Computed values

At the r²SCAN level, an O atom (bonded to 1 In, 1 Ga and 1 Zn; 2.72 Å from the defect) at an O vacancy holding one H (charge -1; as H on metal; the missing O was bonded to 1 In, 2 Ga and 1 Zn; nearest metals Ga at 1.8 Å, Ga at 2.1 Å, In at 2.3 Å, Zn at 2.4 Å and In at 3.7 Å) in InGaZnO₄ in the amorphous state (remark: not checked against measurements; a learned potential made the glass; metals trap two of the electrons, and in HSE06 such forms are almost never as stable as charge +1; without the cell's charged background, about 0.2 eV higher per unit of positive charge; with the core hole its sign may differ) shows an initial-state contribution to the O 1s binding energy shift from the average over O atoms in the defect-free film of -0.16 eV and a change in the atom's initial-state O 1s binding energy on introducing the defect of -0.02 eV. According to ωB97M-V/C-PCM//B3LYP-D4, the In(OH)₂(H₂O)-OSi(OH)₃ + OH⁻ reaction in water (In–O bond breaking, In silicate cluster model) (3 more waters included explicitly, 1 mol dm⁻³ etchant, proceeds by hydrolysis) (remark: this method missed its lab check; the change with temperature is unreliable; the metal has fewer neighbors than in many solids, so may react far more easily than its film; the metal may hold too few waters; ωB97M-V's barriers on metals are below measured ones; forms with a further bridge, which can be much lower, were left out) has a log10(k_Eyring/s⁻¹) per bond at 80 °C with 1 mol/L etchant of 9.1.